Calculated properties

| crystal | symmetry | case | theory | remark | result |
|---|---|---|---|---|---|
| Si-site In near the a-SiO2/a-InGaZnO4 interface | - | 0.3 Å into the amorphous SiO2 from interface 2, at a site bonded to 4 O | hybrid DFT (HSE06) | one site in one model; involves a charge at which the stack's own anions bond to each other; this method missed its lab check; includes rebonding | total mass-weighted displacement, +1/0 8.6 amu^½ Å |
| wurtzite zinc monoxide | P6_3mc | (V_Zn–Ag_Zn) defect complex, net spin 2 μB at charge +1 and 1 μB at charge 0 | hybrid DFT (HSE06) | the spin is unsure | offset ΔQ of the potential energy curve minima for charge states +1 and 0 3.15 amu^½ Å; maximum displacement of any atom between the q = +1 and q = 0 geometries 0.20 angstrom |
| zinc-blende GaAs | F-43m | S on As's site next to a vacancy of As, net spin 1 μB at charge +1 and 0 μB at charge 0 | DFT (r2SCAN) | one charge is never the lowest (negative U) | offset ΔQ of the potential energy curve minima for charge states +1 and 0 9.95 amu^½ Å; maximum displacement of any atom between the q = +1 and q = 0 geometries 0.83 angstrom |
| monoclinic hafnium(IV) oxide | - | (W_Hf–Si_Hf) defect complex, net spin 1 μB at charge -1 and 2 μB at charge -2, in a metastable form at charge -1 | hybrid DFT (HSE06) | may be a broken-symmetry spin state | offset ΔQ of the potential energy curve minima for charge states -1 and -2 3.71 amu^½ Å; maximum displacement of any atom between the q = -1 and q = -2 geometries 0.35 angstrom |
| sapphire (aluminum(III) oxide) | - | Ta_i, net spin 2 μB at charge -1 and 1 μB at charge -2, in a metastable form at charge -1 | DD-r2SCAN | one charge is never the lowest (negative U) | offset ΔQ of the potential energy curve minima for charge states -1 and -2 2.04 amu^½ Å; maximum displacement of any atom between the q = -1 and q = -2 geometries 0.16 angstrom |
| cubic aluminium arsenide | - | V_As, net spin 0 μB at charge +3 and 1 μB at charge +2 | HISS | one charge is never the lowest (negative U) | offset ΔQ of the potential energy curve minima for charge states +3 and +2 3.40 amu^½ Å; maximum displacement of any atom between the q = +3 and q = +2 geometries 0.31 angstrom |
| beta-trisilicon tetranitride | - | (Ti_Si–Mg_Si) defect complex, net spin 1 μB at charge +1 and 0 μB at charge 0 | DD-r2SCAN | - | offset ΔQ of the potential energy curve minima for charge states +1 and 0 1.18 amu^½ Å; maximum displacement of any atom between the q = +1 and q = 0 geometries 0.12 angstrom |
| indium gallium zinc oxide (InGaZnO4) | P2/m | (V_Ga–W_In) defect complex, with its cations ordered, on the In site with 6 O neighbours at a mean 2.19 Å, net spin 2 μB at charge +2 and 1 μB at charge +1 | DD-r2SCAN | - | offset ΔQ of the potential energy curve minima for charge states +2 and +1 3.61 amu^½ Å; maximum displacement of any atom between the q = +2 and q = +1 geometries 0.25 angstrom |
| alpha-gallium mononitride | - | (V_Ga–Cd_Ga) defect complex, net spin 2 μB at charge 0 and 3 μB at charge -1, in a metastable form at charge 0 | DD-r2SCAN | the same atoms are lower as another defect; may be a broken-symmetry spin state; the spin is unsure | offset ΔQ of the potential energy curve minima for charge states 0 and -1 1.80 amu^½ Å; maximum displacement of any atom between the q = 0 and q = -1 geometries 0.17 angstrom |
| cubic Y2O3 | Ia-3 | Mn on Y's site, on the Y site with 6 O neighbours at a mean 2.28 Å, net spin 3 μB at charge +1 and 4 μB at charge 0 | hybrid DFT (HSE06) | - | offset ΔQ of the potential energy curve minima for charge states +1 and 0 3.06 amu^½ Å; maximum displacement of any atom between the q = +1 and q = 0 geometries 0.40 angstrom |
| cubic gallium monophosphide | - | Re_Ga, net spin 1 μB at charge +1 and 0 μB at charge 0 | DD-r2SCAN | - | offset ΔQ of the potential energy curve minima for charge states +1 and 0 0.98 amu^½ Å; maximum displacement of any atom between the q = +1 and q = 0 geometries 0.04 angstrom |
| an As vacancy near the interface of pseudomorphic Al0.25Ga0.75As on GaAs(001) | - | 5.0 Å into the Al0.25Ga0.75As from interface 1, at a site bonded to 1 Al + 3 Ga | hybrid DFT (HSE06) | one site in one model; one charge is only metastable; this method missed its lab check | total mass-weighted displacement, +3/+1 13.0 amu^½ Å |